Ti_ad on free-standing 1L 2H-WS2 at ε_biax = −2% by HSE06 (remark: the same atoms are lower as another defect; such sites, shapes and spins missed their lab check) → h_Ti above the outer atomic plane (q = +1) 1.72 Å, Ti Bader charge, charge state +1 1.07 e, total spin magnetisation (q = 0) 4 μ_B, d_min(Ti–S) in charge state 0 2.52 Å, h_Ti above the outer atomic plane (q = 0) 1.79 Å, Ti Bader charge, charge state 0 0.83 e